First-principles data

InSnCrCl6 [P3], applied [1-100]–[11-20] shear of +3%
functional: rVV10
net magnetization: 0.3 Bohr magnetons per atom

Au2InSn4 [R-3m]
functional: r²SCAN
calculated density: 9.087 g cm⁻³
mean nearest-neighbor separation: 2.878 Å
lattice constant a: 4.666 Å
c-axis length: 28.60 Å
average of the 8 shortest interatomic distances from the In site: 3.074 Å

UCoAl [P-62m]
functional: optB86b-vdW
D(E) averaged from about 0.2 eV below to about 0.2 eV above E_F: 1.435 states/eV per atom
spin polarization around the Fermi energy: 48.06 %
maximum local spin moment: 1.073 Bohr magnetons

silicon(IV) selenide (SiSe2) [P-3m1]
functional: r2SCAN+D3(BJ)
total energy with respect to the C2221 structure: -38.68 meV per atom

CoRhAs2 [Pmc2_1]
functional: PET-OMat-S (machine-learned potential)
elastic Debye temperature θ_D: 369.3 K

Zr3TiO [Pm-3m]
functional: HSE
remark: doubtful: it includes the strain energy of another functional's geometry
ΔH_f: -1.1 eV per atom

C5H10F6N2O4Se2 [P21/c]
functional: SevenNet-0+D3(BJ) (machine-learned potential)
ΔH_f: -0.6 eV per atom

Ba3SnO5 [P-43m]
functional: DFT-LDA
calculated E_g (direct): 1.195 eV